MgPt2Ga (No. 194) by PET-OMat-S (machine-learned potential) -> polycrystalline shear modulus in the Voigt-Reuss-Hill approximation 37.70 GPa, VRH Young's modulus 102.8 GPa, c11 190.9 GPa, c12 103.4 GPa, c13 98.89 GPa, c33 158.5 GPa
Rh2AsBi (No. 14), (100) slab, 7.6 Å slab by MVS -> workfunction 4.44 eV
PdPtSn (No. 157), neutral V_Sn defect (next to 3 Pd and 6 Pt), supercell of 27 atoms by r2SCAN -> N(E) within ~0.4 eV of EF 0.386 states/eV per atom
In7P6As (No. 160) by PBEsol -> formation energy -0.20 eV atom⁻¹
Sc3As2S (No. 71), (001) slab, 11.3 Å slab by r2SCAN+rVV10 -> γ_surf 1.72 J/m^2
Ga2SnI6 (No. 146), sheet, 1L by rVV10 -> cleavage energy 0.25 J/m^2
NbWGe4 (No. 12) by r2SCAN -> calculated band gap 0.00 eV
ScZrRu2 (No. 225), neutral Zr_Ru defect, supercell of 32 atoms by v2-sregTM (remark: doubtful: the average over energy may be far from the value at the Fermi level itself, and can even change the other way) -> N(E) within ~0.4 eV of EF 0.537 states/eV per atom
LaTeO4F (No. 12), (110) slab, 11.8 Å slab by HSE06 -> calculated minimum direct band gap 5.165 eV
TaMoSi (No. 189), (10-10) slab, 6.0 Å slab by rev-vdW-DF2 -> N(E) within ~0.2 eV of EF 0.648 states/eV per atom
KTe (P63/mmc), (11-20) surface, 8.3 Å film by r2SCAN -> calculated minimum direct band gap 1.068 eV
HfPt2Ni (No. 123) by vdW-DF3-opt2 -> N(E) within ~0.4 eV of EF 0.296 states/eV per atom
Mg4IrRhGe2 (No. 187), Al_Ge defect (next to 3 Ir), 1 of 8 replaced by r2SCAN+SOC (remark: doubtful: it includes the strain energy of another functional's geometry) -> substitutional energy -0.25 eV
ordered Sn0.5Ge0.5O2 (No. 47) by BEEF-vdW -> calculated minimum direct band gap 1.062 eV
VTaCSe2 (No. 156), sheet, 2L by r2SCAN+D3(BJ) -> N(E) within ~0.2 eV of EF 0.218 states/eV per atom
Sr2AgAl (P21/m), (010) surface, 11.6 Å film by r2SCAN+SOC -> N(E) within ~0.2 eV of EF 0.640 states/eV per atom
Sr5Au2Ga (No. 69), neutral V_Sr defect (9-fold site), supercell of 32 atoms by r2SCAN+D3(BJ)-ATM -> N(E) within ~0.4 eV of EF 0.690 states/eV per atom
Sc2Cu2Sn (No. 127), (101) slab, 9.3 Å slab by HSE06 -> N(E) within ~0.2 eV of EF 0.440 states/eV per atom
PdPtNi2Ge2 (No. 99) by r2SCAN -> N(E) within ~0.4 eV of EF 0.232 states/eV per atom
SrHfSb2 (No. 166), (11-20) slab, 8.4 Å slab by PBEsol (remark: doubtful: the gap is so narrow that the bands may be crossed or inverted) -> calculated minimum direct band gap 0.052 eV
HgS (No. 136), (100) slab, 14.3 Å slab by LDA -> electron affinity χ 5.48 eV
CaTi2O4 (No. 63) by PBEsol+DMFT -> largest long-lived d-shell local moment in the paramagnetic state 0.222 Bohr magnetons, instantaneous d-shell moment (maximum over sites) 1.335 Bohr magnetons
Ta2Pd (No. 69), (001) slab, 12.8 Å slab by rev-vdW-DF2 -> calculated band gap 0.00 eV
Ca2HgBr6 (No. 12), sheet, 4L by r2SCAN+D3(BJ) -> mean NN distance 2.862 angstrom, z_max − z_min of the atomic positions 22.15 angstrom, average spacing between neighboring layers 6.304 angstrom